DFT results

CrNb3V2 (Cmmm), +2.4% biaxial strain in the (001) plane
functional: r2SCAN meta-GGA
lowest Γ-point phonon frequency excluding acoustic modes (imaginary reported as negative): 116.6 cm⁻¹

AgAuInPd (P42/mmc)
functional: WC
formation enthalpy: -0.3 eV/atom

IrRbS2 (P-3m1)
functional: DFT-LDA
c33: 135.1 GPa
c44: 37.43 GPa
isotropic Poisson ratio (VRH): 0.284
polycrystalline longitudinal sound velocity: 4.609 km/s
isotropic aggregate VS: 2.530 km/s
elastic Debye temperature θD: 307.5 K

AlIr2Zn (P4/mmm)
functional: SevenNet-0 (machine-learned potential)
remark: without LO-TO splitting
maximum zone-center phonon frequency (no LO-TO splitting): 318 cm⁻¹

Ba2GeO4 (I4/mmm), +1% uniaxial strain along [001]
functional: r2SCAN meta-GGA
energy difference ΔE with respect to the unstrained lattice: 0.597 meV atom⁻¹
uniaxial stress σ (positive in tension): 1.267 GPa

Cu2GaY2 (Cmmm)
functional: DFT (PBEsol)
remark: without LO-TO splitting
maximum zone-center phonon frequency (no LO-TO splitting): 212 cm⁻¹

NbO4Sc (I41/a)
functional: MACE-MPA-0 (machine-learned potential)
volume per atom: 11 A^3/atom

CdGaZn2 (P4/mmm)
functional: HSE06 hybrid DFT
formation enthalpy: 0.1 eV/atom

CoFe3Pd2 (P4/mmm)
functional: DFT (PBEsol)
volume per atom: 12 A^3/atom

AsB4N2P (Pm)
functional: MACE-MPA-0 (machine-learned potential)
remark: doubtful: the cell and its end members may not have kept one structure
mixing energy relative to B2NP and B2NAs in the Pmn21 structure: 2.587 meV atom⁻¹

Ir3Pt (Cmmm)
functional: HISS
mean density of states in a window of roughly ±0.2 eV centred on EF: 0.765 states/eV per atom
⟨vF⟩: 6.283 10⁵ m/s

As4Cl4SeTe3 (P1)
functional: rVV10
volume per atom: 27 A^3/atom